DFT results

PET-OMat-S (machine-learned potential) run on In2Ga2SbAs3 (R3m) finished: Hill shear modulus = 27.05 GPa, E_VRH = 68.61 GPa, elastic stiffness coefficient c11 = 90.02 GPa, elastic stiffness coefficient c12 = 31.88 GPa, elastic stiffness coefficient c13 = 25.51 GPa, elastic stiffness coefficient c33 = 98.54 GPa